Simulation summary

| formula | functional | remark | result |
|---|---|---|---|
| TaN(10-10) (P-6m2) on top of Cs2TeCl6(100) | r2SCAN+rVV10 | this method failed a lab check: work of separation | work of separation 0.19 J/m^2 |
| I-4 Ni3P(100) on Pm-3m SrTiO3(100) | r2SCAN+rVV10 with HSE06 band edges | this method failed a lab check: a barrier's change between two metals on one substrate | electron barrier height 0.44 eV; hole barrier height 2.90 eV |
| ScAl3(110) contact to ScVO4(101) | r2SCAN+rVV10 with HSE06 band edges | this method failed a lab check: a barrier's change between two metals on one substrate | electron barrier height 0.22 eV; hole barrier height 3.92 eV |
| RbTmO2(10-14)/Gd2O3(110) heterostructure | r2SCAN+rVV10 with HSE06 band edges | 4f levels left out | VBO (film relative to the substrate) 0.00 eV; CBO (film relative to the substrate) -0.27 eV |
| CaAgP(0001) on top of BAs(111)B | r2SCAN+rVV10 | - | work of separation 1.16 J/m^2; closest atomic contact across the interface 2.41 Å |
| Pt3Ge2(100) on top of NbP(103) | r2SCAN+rVV10 | - | work of separation 3.12 J/m^2; closest atomic contact across the interface 2.31 Å; contact potential difference Φ(film) − Φ(substrate) 0.09 eV |
| film of Au(111) on C54-type TiSi2(111) | r2SCAN+rVV10 | - | work of separation 2.03 J/m^2; work of adhesion (capped at twice the metal surface energy) 2.03 J/m^2; equilibrium contact angle 49 °; interfacial distance 1.56 Å |
| NbIr3(110) on top of NiSi2(110) | r2SCAN+rVV10 | - | work of separation 4.93 J/m^2; closest atomic contact across the interface 2.49 Å; contact potential difference Φ(film) − Φ(substrate) 0.01 eV |